ordered BaAl0.25In0.75SnH in P3m1 by r²SCAN -> directionally averaged hole effective mass (harmonic mean) 0.089 m_e, ΔH_mix relative to BaInSnH (P3m1) and BaAlSnH (P3m1) 1.047 meV per atom